{"formula": "Sr3MgCd3", "sg": "C2/m", "xc": "r²SCAN+rVV10", "shear modulus μ [GPa]": 10, "elastic modulus [GPa]": 26}
{"formula": "MnRh₃", "sg": "#221", "xc": "r²SCAN+rVV10", "bulk elastic modulus [GPa]": 230}
{"formula": "MgZr₃N₄", "sg": "#139", "case": "anion: N", "xc": "r²SCAN", "hydrolysis reaction energy ΔE for NH₃ generation [eV per H₂O]": -1.51}
{"formula": "Zr₃Si₂", "sg": "#127", "case": "dilute Fe solute", "xc": "r²SCAN", "solution energy of Fe [eV]": 0.87, "ΔH_sol(Fe) at saturation [eV]": 1.02, "lattice volume change per dissolved iron atom [Å3]": -9.2}
{"formula": "Ra₂HoNbO₆", "sg": "#225", "xc": "r²SCAN", "volume [Å³ per atom]": 15.5}
{"formula": "AsTe₂", "sg": "#12", "xc": "the single-layer tool (HSE06, on r²SCAN+D4's structure)", "Eg (HSE06, freestanding monolayer) [eV]": 0.94}
{"formula": "aluminum arsenite", "sg": "#148", "case": "scheme: MBD-FI, parts: layers", "xc": "HSE06+TS", "exfoliation energy per unit area (HSE06+TS-vdW) [meV/Å^2]": 20.5}
{"formula": "Ra4SnSiS8", "sg": "Pmc21", "xc": "HSE06", "calculated band gap [eV]": 3.44}
{"formula": "W₄B₃", "sg": "#12", "case": "(112) surface plane", "xc": "r²SCAN", "surface energy γ [J/m²]": 2.82}
{"formula": "Zr₅Pb₃Ge", "sg": "#193", "xc": "r²SCAN", "volume [Å³ per atom]": 22.2}
{"formula": "LaAu", "sg": "#62", "xc": "r²SCAN", "ΔEf [eV/atom]": -0.90}
{"formula": "Ga₇Te₁₀", "sg": "#155", "case": "point defect Asᵢ", "xc": "the study of a defect (r²SCAN+rVV10, against HSE06's band edges)", "defect formation energy E_f (EF at midgap, most favorable chemical potentials) [eV]": 1.34, "interstitial E_f at EF = Eg/2 (elemental chemical potential) [eV]": 1.13}